Calculated properties

Mg₃N₂ in R3̄c, no. 167 by HSE06 → computed smallest direct gap 2.307 eV; vs lab value: Mg3N2 (anti-bixbyite, Ia-3): band gap 2.8 eV
CaCuAl in I4/mmm by LDA → density of states within about 0.2 eV of the Fermi level 0.371 states/eV per atom, energy relative to the P-62m structure 19.32 meV/atom
WRuCoPd in Pmmm by LDA → net magnetic moment 0.14 μB/atom
BaCaSe₄Sr₂ in Cmmm, no. 65, -1.5% biaxial strain in the (010) plane by PBEsol → lowest optical phonon at the zone centre (negative if imaginary) 62.48 cm⁻¹, mean electronic relative permittivity 5.669, long-wavelength refractive index (mean over directions) 2.381
Ge₂LaNi₈Y in Immm, no. 71 by r²SCAN → mean distance from Y to its 18 nearest neighbours 3.067 Å
Au₂RhTa in P4/mmm, no. 123 by r²SCAN → resistivity times mean free path, ρλ (in the basal plane) 9.801 10⁻¹⁶ Ω m², resistivity times mean free path, ρλ (along c) 8.204 10⁻¹⁶ Ω m²
yuanjiangite (AuSn) by r²SCAN → density of states within about 0.2 eV of the Fermi level 0.316 states/eV per atom, mean Fermi velocity 12.05 10⁵ m/s
O₈RuW₃ in Immm, no. 71 by r²SCAN+D3(BJ) → density of states within about 0.4 eV of the Fermi level 0.405 states/eV per atom
N₃ScZr₂ in C2/m, no. 12 by HSE06 → volume 11.7 Å³/atom
CrIr3 in P2/m by HSE06 (remark: not the ground state) → volume 13.9 Å³/atom
Mo₄SSe₆Te in Cm, no. 8 by GFN1-xTB (tight binding) (remark: doubtful: it relaxed to a cell whose proportions differ from the given one's by over 8%) → bulk modulus 49 GPa
Y3Ga in P4/mmm by r²SCAN → resistivity from phonons at 300 K (in the basal plane) 85.13 μΩ cm, resistivity from phonons at 300 K (along c) 81.98 μΩ cm, electron-phonon coupling constant λ 0.641, electrons' mean free path at 300 K 2.268 nm
AgGa3As2S2 in P-4m2 by HSE06 → lowest optical phonon at the zone centre (negative if imaginary) 44.45 cm⁻¹
AuCuSc in Cmcm, no. 63 by r²SCAN → phonon-limited resistivity at 300 K 15.3 μΩ cm
AlSnSe2 in I4/mcm by HSE06 → density of states within about 0.4 eV of the Fermi level 0.254 states/eV per atom, highest zone-centre vibration of the computed cell 414.1 cm⁻¹
Rb2AuCuS2 in C2/m by HSE06 → lowest optical phonon at the zone centre (negative if imaginary) 33.86 cm⁻¹